## orthorhombic GdYAg₂Se₄ (Cmm2, no. 35)
DFT-r2SCAN results
electron density of states mass: 0.39 m_e
effective density of conduction states at 300 K: 6.1e+18 per cm³
distance to the next conduction band of its spin: 0.25 eV
hole mass: 0.60 m_e
hole density of states mass: 0.58 m_e
effective density of valence states at 300 K: 1.1e+19 per cm³

## triclinic Hg₅Sb₂Br₅ (P1̄, no. 2)
r2SCAN+rVV10 results
states at the Fermi level per eV per atom of its element (Hg 5d): 0.005
states at the Fermi level per eV per atom of its element (Sb 5s): 0.037
states at the Fermi level per eV per atom of its element (Sb 5p): 0.22
states at the Fermi level per eV per atom of its element (Br 4p): 0.042